MgZn7Se8 (F-43m), Au on Mg's site, an ordered alloy by DD-RSH-CAM => nearest-neighbor Au-Se distance (charge state +1) 2.50 Å, Au displacement from the ideal lattice site, charge state +1 0.14 Å, nearest-neighbor Au-Se distance (charge state 0) 2.53 Å, Au displacement from the ideal lattice site, charge state 0 0.07 Å, nearest-neighbor Au-Se distance (charge state -1) 2.52 Å, Au displacement from the ideal lattice site, charge state -1 0.09 Å
MgSe4Zn3 (P-43m, cubic), gold substituting for magnesium, alloy with an ordered atomic arrangement by r2SCAN => nearest-neighbor Au-Se distance (charge state 0) 2.56 Å, Au displacement from the ideal lattice site, charge state 0 0.02 Å, nearest-neighbor Au-Se distance (charge state -1) 2.58 Å, Au displacement from the ideal lattice site, charge state -1 0.03 Å